MgHf3Co4 (R-3m); r2SCAN; states at the Fermi level per eV per atom of its element (Hf 5d): 0.37; states at the Fermi level per eV per atom of its element (Co 3d): 0.18
La6RhZn5 (Immm); r2SCAN; unscreened plasma energy of free electrons: 2.95 eV; least unscreened plasma energy over polarisations: 2.76 eV; lowest plasmon: 11.59 eV; plasmonic quality −ε1/ε2 at 633 nm: 0.11; sunlight absorbed by an opaque piece: 38 %; daylight through a 10 nm film: 22 %